compound	space group	system	method	remark	result
Sr₂CdAu	Amm2, orthorhombic	-	PET-OMat-S (machine-learned potential)	-	lowest q = 0 optical phonon frequency ν_opt (minus sign if imaginary) 55.26 cm-1
HgZnTe2	P3m1	-	MS2	doubtful: it includes the strain energy of another functional's geometry	formation energy -0.3 eV atom⁻¹
ordered HgSi₀.₅Ge₀.₅P₀.₅As₁.₅	P1, triclinic	-	GGA-PBEsol	-	Hill shear modulus 32.05 GPa; VRH Young's modulus 82.95 GPa; ν_VRH 0.294; longitudinal sound velocity vl (polycrystalline) 4.066 km s⁻¹; transverse wave speed cT in a polycrystalline solid 2.196 km s⁻¹; elastic Debye temperature θD 254.2 K
ordered W₃Ge₀.₅Si₀.₅	Pm3̄, cubic	-	r2SCAN+SOC	-	calculated bandgap energy 0.0 eV
ordered Ta₀.₂₅Nb₀.₇₅Mo	Pmmm, orthorhombic	-	optB88-vdW	-	DOS near EF (about ±0.2 eV) 0.625 states/eV per atom
IrNi	P4/mmm, tetragonal	-	optB86b-vdW	-	DOS near EF (about ±0.2 eV) 1.206 states/eV per atom; average band velocity magnitude at EF 3.677 10⁵ m/s; intraband plasma frequency ωp (isotropic average) 7.154 eV; ħω_p,ab 7.362 eV; c-axis unscreened plasma energy 6.720 eV; product of resistivity and electron mean free path, averaged over directions 4.908 10⁻¹⁶ Ω m²
RbIrSe₂	R3̄m, rhombohedral	-	HSE	-	electron band mass 0.30 m_e
SrAl₂C₂	P3̄m1, trigonal	+2.4% (0001) biaxial strain, out-of-plane dimension fixed	HSE	-	calculated bandgap energy 1.1 eV
CaAg₂Ga₃	P6/mmm, hexagonal	constrained to the CaPd₂Ga₃ lattice	GGA-PBEsol	-	ρ0 × λ (∥ c) 13.41 10⁻¹⁶ Ω m²
ordered In₀.₆Ga₀.₂Al₀.₂P	Cm, monoclinic	-	GGA-PBEsol	without LO-TO splitting	highest-frequency Γ mode without LO–TO splitting 420 cm-1
MgSc₂CSn	P4/mmm, tetragonal	-	optB86b-vdW	-	formation energy -0.7 eV atom⁻¹
NbRuCuAl	F4̄3m, cubic	-	HSE	-	lowest q = 0 optical phonon frequency ν_opt (minus sign if imaginary) 118.8 cm-1
Cs₂CuAgPo₂	P4̄m2, tetragonal	-	WC	-	maximum phonon frequency at Γ (simulation cell) 119.6 cm-1
InSi2	R-3m	-	HSE12s	-	calculated bandgap energy 0.0 eV
Ga₂SeTe₂	Cc, monoclinic	-	r2SCAN+D3(BJ)-ATM	-	average high-frequency dielectric constant 7.975; n∞ (orientational average) 2.824
W2MoS5Se	Cm	-	SCAN+rVV10	-	hole conductivity effective mass (directional harmonic mean) 0.746 m_e
ScNbO4	Pnc2	-	BLYP+U	doubtful	electron band mass 2.81 m_e
Cs₄AsI	R3̄m, rhombohedral	-	M06-SX	doubtful: the gap is so narrow that the bands may be crossed or inverted	calculated bandgap energy 0.1 eV
ordered BeGeP₁.₅As₀.₅	C2, monoclinic	-	mBEEF	-	calculated minimum vertical band gap 1.693 eV
SrGeF₆ (strontium hexafluorogermanate)	Fm3̄m, cubic	-	HSE	-	V/N 19 Å^3/atom
Rh₂Cu	I4/mmm, tetragonal	-	GGA-PBEsol	-	room-temperature resistivity 13 μΩ-cm
La2RhPd	Amm2	-	PET-OMat-S (machine-learned potential)	-	bulk modulus K 69 GPa
ZrRuRhGa	F-43m	-	PBEsol+DMFT	-	maximum dynamically screened moment of a d shell in the paramagnetic state 0.022 μ_B; maximum instantaneous local moment of a d shell 1.441 μ_B; quasiparticle mass enhancement 1.108
Zn2CdSe3	I212121	-	optPBE-vdW	-	V/N 23 Å^3/atom
La₂Ag₂SiGa	P3m1, trigonal	-	optB88-vdW	-	calculated bandgap energy 0.0 eV
Y₂Sc₂AlN₅	R3m, rhombohedral	ε_[11̄00] = +1%, uniaxial	HSE	-	lowest q = 0 optical phonon frequency ν_opt (minus sign if imaginary) 103.7 cm-1
Zr₃MoPd₂Si₃	Amm2, orthorhombic	-	HSEsol	-	V/N 16 Å^3/atom
Ta₂Pt	I4/mmm, tetragonal	-	AM05	-	formation energy -0.4 eV atom⁻¹
ordered AlP₀.₂₅Sb₀.₇₅	R3m, rhombohedral	-	rMS-RPBEl	doubtful: it includes the strain energy of another functional's geometry	formation energy -0.2 eV atom⁻¹
In₂NAs	P4̄m2, tetragonal	-0.8% isotropic strain within the (001) plane	SCAN	-	DOS near EF (about ±0.2 eV) 0.171 states/eV per atom; average band velocity magnitude at EF 2.905 10⁵ m/s
VNi3Se4	P-43m	-	vdW-DF-cx	-	DOS near EF (about ±0.2 eV) 1.207 states/eV per atom
Nb₃CrC₄	Pm3̄m, cubic	-	HISS	-	net magnetization 0.3 μ_B/atom